Calculated properties

* Ba2Cu3VS6 (space group C2/c): DFT (r2SCAN) isochoric specific heat at 298 K 0.387 J/(g K)
* LaNiSi2 (space group Cmcm): DFT (r2SCAN) resistivity at 300 K (a) 22 μΩ cm, resistivity at 300 K (b) 42 μΩ cm, resistivity at 300 K (c) 18 μΩ cm